Compound	Space group	Case	Functional	Remark	Result	expt.
(1 1 0) Zr₃HfCN₃ surface	P4mm, no. 99	4.6 Å thick layer	DFT-HSE06	doubtful: it includes the strain energy of another functional's geometry	surface energy 1.67 J/m²	-
chalcopyrite CuGaSe2	I-42d	-	DFT-r2SCAN	-	computed widest gap near the Fermi level 0.559 eV; computed gap between filled and empty levels 0.559 eV	band gap 1.65 eV (chalcopyrite, direct)
Ca3FeN3	Cmcm	(110) surface, 12.8 Å film	DFT-PBEsol	-	surface energy 1.39 J/m²	-
AlGaMgSe₃Te	P1, no. 1	-	DFT-HSE06	-	energy of formation -0.93 eV per atom	-
WC-type hafnium monosulfide	P6̄m2, no. 187	-	DFT-PBEsol	-	density of states within about 0.2 eV of the Fermi level 0.068 states/eV per atom	-
(1 1 0) GaMnB surface	Cmmm, no. 65	5.5 Å thick layer	DFT-r2SCAN	-	net moment 0.51 μB per atom	-
(1 1 0) FeRuTaSc surface	F4̄3m, no. 216	6.6 Å thick layer	DFT-PBEsol	-	mean distance to the nearest neighbour 2.597 Å; distance between the film's outermost nuclei 4.884 Å; shortest distance between two atoms 2.541 Å	-
(1 0 0) Ga₂BAs₂Sb surface	Imm2, no. 44	3.9 Å thick layer	HSEsol+SOC	-	computed smallest direct gap 2.177 eV	-